Within PET-OMat-S (machine-learned potential), Ca3BrCl5 in Amm2 is found to have a formation energy of -2.4 eV/atom. In2Al4N3As3 in P3m1 was studied in r2SCAN+rVV10+SOC, where its formation energy equals -0.4 eV/atom. SrCaNBr in R-3m was studied in DFT (LDA), where its formation energy equals -1.9 eV/atom. NaAlPoTe in Ima2 was studied in SCAN+rVV10, where its formation energy equals -0.6 eV/atom. Within r2SCAN+rVV10, ZnCN2 in R-3m is found to have a formation energy of -0.2 eV/atom. Within DFT-r2SCAN, GaAlS3 in R3c is found to have a formation energy of -0.9 eV/atom. Ba5SrSSe3Te2 in Cm was studied in AM05 (remark: doubtful: it includes the strain energy of another functional's geometry), where its formation energy equals -1.9 eV/atom. InGaNAs in Pmc21 was studied in optB88-vdW (remark: doubtful: it includes the strain energy of another functional's geometry), where its formation energy equals -0.2 eV/atom. Co4Hf3V in Im-3m was studied in DFT-HSE06, where its formation energy equals -0.5 eV/atom. LaYAgAl in P4mm was studied in PET-MAD-S 1.6 (machine-learned potential), where its formation energy equals -0.4 eV/atom. Within DFT-PBEsol, ordered Ge0.5Si0.5O2 in P21/c is found to have a formation energy of -2.2 eV/atom. Within DFT (LDA), AlAsSiSe in P3m1 is found to have a formation energy of -0.4 eV/atom. BaPt2Zn2 in I4/mmm was studied in PET-OMAD-S (machine-learned potential), where its formation energy equals -0.6 eV/atom. Rb2PdCdHgCl8 in Cm was studied in r2SCAN+D3(BJ)-ATM, where its formation energy equals -1.4 eV/atom. Within DFT-HSE06, Zn4CdS2Te3 in Cm is found to have a formation energy of -0.7 eV/atom. RbHgInBr6 in P312 was studied in PET-OMat-S+D3(BJ) (machine-learned potential), where its formation energy equals -1.2 eV/atom. HfCu5Al4 in P4/mmm was studied in DFT (LDA) (remark: doubtful: it includes the strain energy of another functional's geometry), where its formation energy equals -0.2 eV/atom. Li2CuPS4 in I-4 was studied in PET-OMAD-S (machine-learned potential), where its formation energy equals -0.8 eV/atom. Ru2Si in P-62m was studied in DFT (LDA) (remark: doubtful: it includes the strain energy of another functional's geometry), where its formation energy equals -0.3 eV/atom. In3AlAs3Sb in R3m was studied in DFT-PBEsol, where its formation energy equals -0.2 eV/atom. Within rev-vdW-DF2, Y3Zr in Pm-3m is found to have a formation energy of 0.1 eV/atom. Within DFT-HSE06, CaPdZn6 in P4/mmm is found to have a formation energy of -0.2 eV/atom. Within rev-vdW-DF2, ReSTe in F-43m is found to have a formation energy of -0.5 eV/atom. Within DFT (LDA), ScAuAg in I4mm is found to have a formation energy of -0.6 eV/atom. Within DFT (LDA), CsLiZnS2 in I-4m2 (remark: doubtful: it includes the strain energy of another functional's geometry) is found to have a formation energy of -1.3 eV/atom. ordered Ca3In0.5Ga0.5O in Fm-3m was studied in MACE-MPA-0 (machine-learned potential), where its formation energy equals -1.5 eV/atom. Mg2Zn3O5 in I4/mmm was studied in DFT-PBEsol, where its formation energy equals -2.0 eV/atom. ordered In0.5Ga0.5P0.5As0.5 in Pmm2 was studied in PET-OMAD-S (machine-learned potential), where its formation energy equals -0.3 eV/atom. Na2ZnSnSe2S2 in C2 was studied in DFT-PBEsol, where its formation energy equals -0.7 eV/atom. Within DFT-PBEsol, Lu3N2 in R-3m is found to have a formation energy of -1.5 eV/atom. Within DFT-HSE06, BSi2As in I-42d is found to have a formation energy of -0.1 eV/atom. ordered Cd0.5Zn0.5Se0.25Te0.75 in P-4m2 was studied in BEEF-vdW, where its formation energy equals -0.5 eV/atom.